First-principles data

formula & symmetry & case & functional & mean outward shift of the defect site's first shell of neighbours [Å] & largest shift of a host atom [Å] \\
\hline
trigonal Zr$_{3}$IrRhAuZn$_{3}$ & P3, No. 143 & neutral point defect Rh$_\text{Zr}$, 27-atom cell & r2SCAN & -0.096 & 0.421 \\
orthorhombic ZrTiTa$_{2}$Si$_{8}$ & Amm2, No. 38 & neutral point defect Ti$_\text{Si}$ (next to 4 Si, 2 Ta and 2 Ti), 36-atom cell & r2SCAN & 0.069 & 0.296 \\
tetragonal Ca$_{3}$Mg$_{4}$La & P4/mmm, No. 123 & neutral point defect V$_\text{Ca}$ (site 1 of 2), 32-atom cell & r2SCAN & -0.461 & 0.467 \\
monoclinic Ti$_{5}$Sn$_{2}$ & C2/m, No. 12 & neutral point defect V$_\text{Sn}$, 28-atom cell & r2SCAN & -0.081 & 0.349 \\
tetragonal ZrMnPt$_{2}$ & I4/mmm, No. 139 & neutral point defect V$_\text{Zr}$, 32-atom cell & r2SCAN & -0.086 & 0.323 \\
monoclinic Pt$_{4}$SSe$_{6}$Te & Cm, No. 8 & neutral point defect V$_\text{Pt}$ (site 3 of 4), 24-atom cell & r²SCAN+rVV10 & 0.072 & 0.262 \\
tetragonal La$_{8}$Ge$_{5}$Bi & I$\bar{4}$, No. 82 & neutral point defect V$_\text{Ge}$ (site 1 of 2), 28-atom cell & r2SCAN & 0.067 & 0.133 \\
monoclinic Hf$_{3}$TiN$_{4}$ & C2/m, No. 12 & neutral point defect V$_\text{N}$ (site 4 of 5), 48-atom cell & r2SCAN & -0.008 & 0.060 \\
monoclinic SrCaMgPSb & Cc, No. 9 & neutral point defect Sr$_\text{Mg}$, 30-atom cell & r2SCAN & 0.191 & 0.270 \\
KLaTi2O6 & Imm2 & neutral K-on-La antisite, 40-atom cell & r2SCAN & 0.111 & 0.450 \\
Zn2SeTe & Cm & neutral Se vacancy (site 1 of 3), 36-atom cell & PBEsol & -0.223 & 1.128 \\
monoclinic InAl$_{3}$PAs$_{3}$ & Pm, No. 6 & neutral point defect V$_\text{As}$ (site 1 of 6), 32-atom cell & r2SCAN & -0.191 & 0.519 \\
tetragonal CaCoGa$_{6}$ & P4/mmm, No. 123 & neutral point defect V$_\text{Ga}$ (9-fold site), 32-atom cell & r2SCAN & -0.139 & 1.148 \\
YFe2GeP & I4mm & neutral Y vacancy, 25-atom cell & r2SCAN & -0.003 & 0.054 \\
TiTa2NbCo8 & Pmm2 & neutral Co-on-Ta antisite (next to 12 Co, 2 Nb and 2 Ta), 24-atom cell & r2SCAN & -0.045 & 0.147 \\
tetragonal V$_{2}$MoCr & P4/mmm, No. 123 & neutral point defect v$_\text{Cr}$, 32-atom cell & r2SCAN & -0.041 & 0.045 \\